Calculated properties

Formula	Symmetry	Case	Functional	Remark	Result
V2WO6(110) surface	P42/mnm	3 O termination above V4W2O6	r²SCAN+U	-	surface energy 1.0 J/m2
matlockite-type SrClF	P4/nmm	O on F's site	r²SCAN with HSE06 band edges	-	unpaired electrons (charge +2) 1; unpaired electrons (charge +1) 0.00; unpaired electrons (charge 0) 1; unpaired electrons (charge -1) 0.00
Hf2Pd2InBi	I-42d	(101) surface, ending in HfBi over Pd and HfIn, from the bulk band edges	DFT-r2SCAN	-	ionization energy 4.1 eV
Y3CuSiS7	P63	-	r²SCAN with HSE06 band edges	-	p type limit above valence band 0.03 eV; n type limit below conduction band 0.62 eV
Ba2CaPt7B2	R-3m	(10-14) surface, ending in Ba over B	DFT-r2SCAN	-	work function 2.9 eV
CaAl2Si2-type BaMg2As2	-	K replacing Ba	r²SCAN+rVV10 with HSE06 band edges	-	transition level above valence band (0/-1) 0.04 eV; transition level below conduction band (0/-1) 1.63 eV
CoNb3S6(10-10) surface	P6322	a half-occupied layer of Nb2S4 termination above CoNb2S4	DFT-r2SCAN	-	tensile surface stress averaged over directions 0.0 N/m
ordered Mg0.25Cd0.75O	P-43m	interstitial H atom, optimal growth conditions for forming the defect	r²SCAN with HSE06 band edges	-	formation energy with Fermi level at valence band top (charge +1) -1.40 eV; formation energy with Fermi level at valence band top (charge 0) 0.40 eV
half-Heusler YNiSb	-	interstitial H atom	DD-RSH-CAM	-	transition level above valence band (+1/0) 0.16 eV; transition level below conduction band (+1/0) 0.03 eV
K2Ca6Si4O15	P2/c	K on the Ca site, on the 2e position, fractional coordinates 0, 0.7, 0.25	r²SCAN with HSE06 band edges	further charges may be stable	emission width at 300 K (electron capture at charge 0) 0.77 eV
wurtzite aluminium nitride	P63mc	Hf-Ti pair (Hf_Al–Ti_Al)	DFT-HSE06	-	binding energy (positive if they attract) (Fermi level at the valence band's top) -0.51 eV; binding energy (positive if they attract) (Fermi level at mid-gap) -0.51 eV; binding energy (positive if they attract) (Fermi level at the conduction band's bottom) 0.76 eV; binding energy (positive if they attract) (between neutral defects) 1.00 eV
antiperovskite Fe3SnC(110) surface	-	FeSnC termination above 2 Fe and, on the other side, 2 Fe termination above FeSnC	DFT-r2SCAN	-	mean surface energy 1.75 J/m²; mean tensile surface stress averaged over directions 0.6 N/m